First-principles data

m-HfO$_2$, complex of Si at the Hf position and H in an interstitial position (Si$_\text{Hf}$–H$_\text{i}$), charge +1, C1 symmetry, atom: the defect's H, with 1 O and 1 Hf as neighbours; r²SCAN; bond angle θ(O-H-Hf) 60 °; d(H···O) to the closest acceptor that O–H points towards 1.73 Å; oxygen–oxygen distance from the donor to the closest acceptor that its O–H bond points towards 2.72 Å; ∠O–H···O (nearest acceptor faced by O–H) 176 °
monoclinic ZrO$_2$, complex of Hf at the Zr position and H in an interstitial position (Hf$_\text{Zr}$–H$_\text{i}$), charge +1, C1 symmetry, atom: the defect's H, with 1 O and 1 Hf as neighbours; r²SCAN; bond angle θ(O-H-Hf) 67 °; d(H···O) to the closest acceptor that O–H points towards 1.95 Å; oxygen–oxygen distance from the donor to the closest acceptor that its O–H bond points towards 2.61 Å; ∠O–H···O (nearest acceptor faced by O–H) 123 °